Ag2GaAlO4 [P-6m2, hexagonal] was studied in MACE-MPA-0 (machine-learned potential), where its E_f equals -1.7 eV atom⁻¹.

HfTaZr2Si4 [Pmmm] was studied in PET-MAD-S 1.6 (machine-learned potential), where its E_f equals -0.4 eV atom⁻¹.

Cs2RbLaCl6 [Fm-3m, cubic] was studied in PBE, where its E_f equals -2.2 eV atom⁻¹.

TiHfSe4 [Imma] was studied in PBE, where its E_f equals -1.3 eV atom⁻¹.